{"formula": "Ta2NbSb", "sg": "#131", "case": "neutral Nb on the Ta site, 32-atom supercell, elemental reference states", "xc": "hybrid DFT (HSE06)", "remark": "doubtful: it includes the strain energy of another functional's geometry", "formation energy [eV]": -0.3}
{"formula": "NbMoSn2S8", "sg": "#25", "xc": "rVV10", "density of states within about 0.4 eV of the Fermi level [states/eV per atom]": 0.511}
{"formula": "Cu11Ga3", "sg": "#6", "xc": "HSEsol", "density of states within about 0.4 eV of the Fermi level [states/eV per atom]": 0.232}
{"formula": "RuRh2Pt6", "sg": "#12", "case": "(100) surface plane, 8.2 Å thick film", "xc": "DFT (PBEsol)", "computed band gap [eV]": 0.0}